Calculated properties

Mg₄RuCu₃ (space group P4/mmm, tetragonal)
functional: DFT (PBEsol)
electronic density of states near the Fermi level (within about 0.2 eV): 0.368 states/eV per atom
GH: 39.23 GPa
aggregate Young's modulus Y (VRH): 102.6 GPa
elastic stiffness constant C11: 174.2 GPa
elastic stiffness constant C12: 16.93 GPa
elastic stiffness constant C13: 74.71 GPa

Pt3Fe2Co (space group Pmm2)
functional: WC
electronic density of states near the Fermi level (within about 0.2 eV): 0.877 states/eV per atom
spin polarisation in the vicinity of the Fermi level: -60.36 %
maximum local spin moment: 2.810 μ_B

MnAl₄ (space group I4/m, tetragonal)
functional: r2SCAN meta-GGA
electronic density of states near the Fermi level (within about 0.2 eV): 0.498 states/eV per atom
spin polarisation in the vicinity of the Fermi level: -16.50 %
maximum local spin moment: 2.751 μ_B

CoPtFe₆ (space group P-6m2, hexagonal)
functional: PBEsol+SOC
remark: not the ground state
electronic density of states near the Fermi level (within about 0.2 eV): 1.139 states/eV per atom
maximum local spin moment: 2.667 μ_B
largest magnitude of the atomic orbital moment μL: 0.127 μ_B

TaNbNi₃ (space group P4mm, tetragonal)
functional: OFR2
electronic density of states near the Fermi level (within about 0.2 eV): 0.559 states/eV per atom

moncheite (platinum ditelluride)
functional: r2SCAN meta-GGA
electronic density of states near the Fermi level (within about 0.2 eV): 0.384 states/eV per atom
average band velocity magnitude at EF: 5.038 10⁵ m/s

TiFe2Al (space group P4/mmm), -2.25% biaxial strain in the (100) plane, other dimensions held
functional: WC
electronic density of states near the Fermi level (within about 0.2 eV): 1.196 states/eV per atom
average band velocity magnitude at EF: 2.035 10⁵ m/s
maximum local spin moment: 0.000 μ_B

TaAl₂ (space group P6₄22, hexagonal)
functional: AM05
electronic density of states near the Fermi level (within about 0.2 eV): 0.686 states/eV per atom